Formula  Symmetry  System  Method  Remark  Surface energy per unit area [J/m2]
Mn2Zn5 (100)  C2/c  11.7 Å slab  r²SCAN  not the ground state  1.17